{"compound": "hydroxylated α-cristobalite SiO2(101) with 4.9 single silanols per nm²", "system": "etch step (*NH)(*O)2SiF + H(g) → (*O)2SiHF + *NH• (H• breaking the Si-N back bond, from the Si side; NH in place of one of the site's O neighbours), surface unit cell of 1.63 nm²", "method": "r²SCAN+rVV10", "remark": "the saddle may be that of another motion", "interatomic Si-H distance in the activated complex (bond made by the reaction) [angstrom]": 1.45, "r(Si-N) at the TS, bond broken [angstrom]": 3.06, "minimum possible magnitude of the TS imaginary frequency [1/cm]": 46}